Computed values

crystal  space group  case  functional  remark  result  experimental value
Zn₄Mg₂S₅Se  P3m1, trigonal  As atom occupying a S lattice site (site 5 of 5), 1/15 substitution  vdW-DF2  -  calculated largest Eg near the Fermi energy 1.450 eV; calculated highest occupied to lowest unoccupied eigenvalue gap 0.000 eV  -
NiPd₂PtSi₄  Pm, monoclinic  -  RPBE  -  density of states within about 0.4 eV of the Fermi energy 0.288 states/eV per atom  -
Si₂CGe  P3m1, trigonal  N atom occupying a C lattice site, 1/9 substitution  DFT-PBEsol  -  ΔE_sub -0.33 eV  -
gallium tantalate (110)  I4₁/amd, tetragonal  9.1 Å slab  HSE06@PBE  -  EA 3.74 eV  -
ferroelectric lithium niobate  R3c, rhombohedral  -  DFT (LDA)  -  calculated band-gap energy 3.46 eV  band gap = 4.19 eV (ultraviolet reflectivity)
lithium tantalate (010)  Cmcm, orthorhombic  15.0 Å slab  DFT-PBEsol  -  mean NN distance 1.878 angstrom; extent of the slab's atomic coordinates along the surface normal 13.54 angstrom; minimum nearest-neighbour distance 1.784 angstrom  -
MgGeP2  I-42d  (110) surface, 8.2 Å film  SCAN  -  ionization potential (IP) 5.65 eV  -
RuLaSi₃ (100)  I4mm, tetragonal  6.4 Å slab  DFT-PBE  -  surface energy σ 1.26 J/m2  -
Al3PAs2  P3m1  (11-20) surface, 7.9 Å film  PET-OMAD-S+D3(BJ) (machine-learned potential)  -  surface energy σ 1.11 J/m2  -
GeSi2N4  P21/m  (010) surface, 5.9 Å film  DFT (LDA)  -  ionization potential (IP) 6.44 eV  -
TiW2  Cmmm  neutral W vacancy (site 3 of 3), 36-atom cell  DFT-PBE  -  mean outward NN displacement Δr around the defect -0.069 angstrom; largest displacement magnitude among host-lattice atoms 0.102 angstrom  -
FeKCl₃ (001)  Pnma, orthorhombic  21.3 Å slab  DFT-PBEsol  -  surface energy σ 0.25 J/m2  -
germanium carbide  P-6m2, hexagonal  neutral C on the Ge site, 36-atom supercell  GFN1-xTB (tight binding)  -  calculated highest occupied to lowest unoccupied eigenvalue gap 0.133 eV  -
Au₃Pt₃W₂  P4mm, tetragonal  -  DFT (LDA)  -  density of states within about 0.4 eV of the Fermi energy 1.415 states/eV per atom  -
ditungsten boride  I4/mcm, tetragonal  neutral vacant W site, 24-atom supercell  DFT (r2SCAN)  -  mean outward NN displacement Δr around the defect -0.040 angstrom; largest displacement magnitude among host-lattice atoms 0.111 angstrom  -
TaTiSi₄  F222, orthorhombic  -  DFT-PBEsol  -  density of states within about 0.4 eV of the Fermi energy 0.286 states/eV per atom  -
In₄SiGe₃O₁₄  R-3m, rhombohedral  -  DFT-PBE  -  bulk modulus B 200 GPa  -
B1 indium nitride  -  Hf atom occupying an In lattice site, 1/16 substitution  SevenNet-l3i5 (machine-learned potential)  -  ΔE_sub -4.10 eV  -
InAl₃P₄  P-43m, cubic  -  DFT-PBE  -  mass per unit volume 3.003 g cm⁻³; mean NN distance 2.414 angstrom; lattice constant a 5.612 angstrom; avg. distance from Al to its 4 NNs 2.396 angstrom; avg. distance from In to its 4 NNs 2.540 angstrom  -
NiCrTe₂ (11-20)  P-3m1, trigonal  4.0 Å slab  DFT-PBE  doubtful  surface energy σ 0.16 J/m2  -
WTa₃Si₂  C2, monoclinic  As atom occupying a Si lattice site (next to 2 Si and 8 Ta), 25% As substitution  DFT-PBE  -  lattice constant a 7.992 angstrom; b-axis length 6.113 angstrom; unit cell dimension c 7.998 angstrom; avg. dopant–NN distance (10 neighbors) 2.650 angstrom; ΔV_atom/V_atom 1.132 %  -
Al₂AsN (010)  Cm, monoclinic  7.1 Å slab  DFT-PBEsol  -  EA 3.93 eV  -
Sc6MgCdC2  Fm-3m  Sn substituting for Mg, 1 in 4  DFT-PBE  doubtful: it includes the strain energy of another functional's geometry  ΔE_sub -2.84 eV  -
magnesium oxide (110)  Fm-3m, cubic  19.3 Å slab  DFT (LDA)  -  calculated band-gap energy 2.05 eV  bulk MgO (magnesia, Fm-3m): band gap = 7.8 eV
HfNbO4  P4/mmm  -  DFT-PBE  -  mean atomic volume 10.7 Å³ per atom  -
AlTaTiC (11-20)  P6₃mc, hexagonal  6.1 Å slab  PET-MAD-S 1.6 (machine-learned potential)  -  surface energy σ 2.81 J/m2  -
HfZrSi2  -  (100) film, about 11 Å thick (on the ordered crystal's own axes), with Ta for the outermost Zr  rSCAN  -  density of states within about 0.2 eV of the Fermi energy 0.403 states/eV per atom  -
zinc-blende gallium arsenide (110)  F-43m, cubic  6.1 Å slab  DFT-PBE  -  EA 4.66 eV  electron affinity = 4.07 eV (single crystal, (110) face, photoelectric threshold minus gap)
LaSbTe  P4/nmm, tetragonal  -  r²SCAN+D3(BJ)  doubtful  density of states within about 0.4 eV of the Fermi energy 0.174 states/eV per atom  -
AlIn5P3As3  Cm  -  DFT-PBE  -  mean atomic volume 26.7 Å³ per atom  -
TaCuS₃  Pnma, orthorhombic  Nb atom occupying a Ta lattice site, 1/8 substitution  MACE-MPA-0+D3(BJ) (machine-learned potential)  -  ΔE_sub 0.25 eV  -
Ga₂SSe  P-6m2, hexagonal  -  PBE+D3(BJ)  -  single-crystal elastic constant C44 9.85 GPa; Poisson's ratio (Hill) 0.244  -